DFT results

When the reaction O-H* + O-PCl2* → (O)2PCl* + HCl (later ligand exchange; following O-H* + PCl3 → O-PCl2* + HCl; the grafted P is bonded to one O of the surface) on amorphous SiO2 surface bearing 4.1 OH groups per nm² (surface supercell of 1.45 nm²) is calculated with transition-state theory on ωB97M-V//r²SCAN+rVV10 (remark: r2SCAN+rVV10 missed its lab check on barriers; one patch of a glass that a learned potential made), the log10 k (k in s⁻¹) at 100 °C is -6.3, the log10 k (k in s⁻¹) at 200 °C is -2.4, the log10 k (k in s⁻¹) at 300 °C is 0.1 and the log10 k (k in s⁻¹) at 400 °C is 1.9.

We ran transition-state theory on r²SCAN+rVV10 on the reaction GeH3CH3(g) → GeH2CH3* + H* (dissociative adsorption) at neighbouring atoms of two dimers in one row (bare Si and bare Si) on clean Si(001) 2×1 (surface supercell of 2.36 nm²) (remark: this method missed its lab check on barriers) and found that its log10 k (s⁻¹) for barrier crossing from the adsorbed state, 400 °C is 9.5 and its log10 k (s⁻¹) for barrier crossing from the adsorbed state, 600 °C is 10.1.

When the reaction N-H* + ZnMe2 → N-ZnMe* + CH4 (first ligand exchange) on β-Si3N4(0001) surface with 6.0 NH2/nm² and 6.0 NH/nm² (simulation cell of area 1.50 nm²) is calculated with transition-state theory on HSE06-D3(BJ)//r²SCAN+rVV10 (remark: r2SCAN+rVV10 missed its lab check on barriers), the log10 k for the surface reaction of the adsorbed reactant (k in s⁻¹, 300 °C) is 1.2 and the log10 k for the surface reaction of the adsorbed reactant (k in s⁻¹, 400 °C) is 2.8.

We ran transition-state theory on RPBE//r²SCAN+rVV10 on the etch step (*Ge)SiHCl2 → *GeH + SiCl2(g) (SiCl2 leaving) on Ge(111):H (1 H per top Ge) (in-plane cell area of 1.25 nm²) (remark: r2SCAN+rVV10 missed its lab check on barriers) and found that its log₁₀ k at 25 °C (barrier crossing, k in s⁻¹) is -18.3, its log₁₀ k at 250 °C (barrier crossing, k in s⁻¹) is -4.8 and its log₁₀ k at 600 °C (barrier crossing, k in s⁻¹) is 2.4.

We ran transition-state theory on rev-vdW-DF2//r²SCAN+rVV10 on the reaction H* + H* → H2(g) (recombinative desorption) at neighbouring atoms of two dimers in one row (Si-H and Si-H) on 2×1 (001) surface of Ge with its top layer made of Si and covered by H (surface supercell of 2.56 nm²) (remark: r2SCAN+rVV10 missed its lab check on barriers) and found that its log10 k (k in s⁻¹) at 300 °C is -3.7, its log10 k (k in s⁻¹) at 400 °C is -1.1 and its log10 k (k in s⁻¹) at 500 °C is 0.9.

We ran transition-state theory on r²SCAN+rVV10 on the ligand transfer O* + SiF4 → O-SiF3* + F*, which hands F to a top Hf atom (originally bonded to 6 O) on unmodified (-111) face of monoclinic-phase HfO2 (cell area 1.31 nm²) (remark: not checked against measurements; a higher saddle may lie on the way; the saddle covers only a later part of the step) and found that its log10 k (k in s⁻¹) at 150 °C, starting from the adsorbed state is 11.7, its log10 k (k in s⁻¹) at 250 °C, starting from the adsorbed state is 12.0 and its log10 k (k in s⁻¹) at 350 °C, starting from the adsorbed state is 12.2.